{"compound": "monoclinic ZrO2", "space_group": "P21/c", "system": "Mg on Zr's site next to Ta on Zr's site, charge -2, spin 1/2, about C1 symmetry, nucleus: O with 1 Ta at 2.02 Å and 2 Zr at 2.09 to 2.14 Å, 2.02 Å from the atom with the most spin", "method": "r2SCAN on HSE06 geometries", "quadrupole coupling eQVzz/h of ¹⁷O [MHz]": -1.43, "net spin on the atom (in its Voronoi cell) [electrons]": 0.029}
{"compound": "α-Al2O3", "space_group": "R-3c", "system": "Cu in an interstitial position complexed with N replacing O (Cu_i–N_O), charge +2, spin 1, about C1 symmetry, nucleus: O with 1 Cu at 1.93 Å and 4 Al at 1.93 to 2.09 Å, 1.93 Å from the atom with the most spin, mean of 2 alike", "method": "PBEsol on HSE06 geometries", "remark": "the sign means little, as η is near 1", "quadrupole coupling eQVzz/h of ¹⁷O [MHz]": -3.10}
{"compound": "monoclinic Ga2O3", "system": "Cl replacing O complexed with C replacing O (Cl_O–C_O), charge 0, spin 1/2, on the O site with 3 Ga at a mean 1.91 Å and the O site with 4 Ga at a mean 2.01 Å, about Cs symmetry, nucleus: O with 4 Ga at 1.86 to 2.14 Å, 2.79 Å from the atom with the most spin, mean of 2 alike", "method": "r2SCAN on HSE06 geometries", "remark": "this charge is never the stable one", "quadrupole coupling eQVzz/h of ¹⁷O [MHz]": -2.85, "net spin on the atom (in its Voronoi cell) [electrons]": 0.032}
{"compound": "rutile GeO2", "space_group": "P42/mnm", "system": "Cr on Ge's site, charge -1, spin 3/2, about D2h symmetry, nucleus: O with 3 Ge at 1.87 to 1.92 Å, 3.94 Å from the atom with the most spin, mean of 8 alike", "method": "r2SCAN on HSE06 geometries", "quadrupole coupling eQVzz/h of ¹⁷O [MHz]": 7.82, "net spin on the atom (in its Voronoi cell) [electrons]": 0.001}
{"compound": "m-HfO2", "system": "O self-interstitial complexed with Zr replacing Hf (O_i–Zr_Hf), charge +1, spin 1/2, about C1 symmetry, nucleus: O with 1 O at 1.37 Å, 1 Zr at 2.18 Å and 2 Hf at 2.58 to 2.78 Å, part of the defect and with the most spin", "method": "HSE06", "remark": "this charge is never the stable one; the sign means little, as η is near 1", "quadrupole coupling eQVzz/h of ¹⁷O [MHz]": 14.6, "field-gradient asymmetry η": 0.96}
{"compound": "low quartz (SiO2)", "system": "Ir replacing Si (Ir_Si), charge -2, spin 1/2, about C1 symmetry, nucleus: O with 1 Si at 1.58 Å and 1 Ir at 1.98 Å, 1.98 Å from the atom with the most spin", "method": "r2SCAN on HSE06 geometries", "quadrupole coupling eQVzz/h of ¹⁷O [MHz]": -4.02, "net spin on the atom (in its Voronoi cell) [electrons]": 0.094}
{"compound": "sinoite (Si2N2O)", "system": "Al replacing Si complexed with Al replacing Si (Al_Si–Al_Si), charge +1, spin 3/2, about C1 symmetry, nucleus: O with 2 Si at 1.61 to 1.65 Å, 4.16 Å from the atom with the most spin", "method": "r2SCAN on HSE06 geometries", "quadrupole coupling eQVzz/h of ¹⁷O [MHz]": -4.69, "net spin on the atom (in its Voronoi cell) [electrons]": 0.034}
{"compound": "4H-SiC", "system": "O replacing C complexed with Ga replacing Si (O_C–Ga_Si), 4H polytype, charge 0, spin 1/2, on the hexagonal site of Si and the quasi-cubic site of C, about C1 symmetry, nucleus: O with 2 Si at 1.76 Å and 1 Ga at 2.15 Å, part of the defect, 2.45 Å from the atom with the most spin", "method": "DD-PBE0 on HSE06 geometries", "remark": "the sign means little, as η is near 1", "quadrupole coupling eQVzz/h of ¹⁷O [MHz]": -3.89}